Computed values

Si2Sb2TeSe5 (P1)
functional: optB86b-vdW
mixing energy relative to SiSbTe3 and SiSbSe3 in the R-3 structure: 3.300 meV/atom

Si2Sb2Te5Se (P1)
functional: r²SCAN
remark: doubtful: it includes the strain energy of another functional's geometry
mixing energy relative to SiSbTe3 and SiSbSe3 in the R-3 structure: 3.000 meV/atom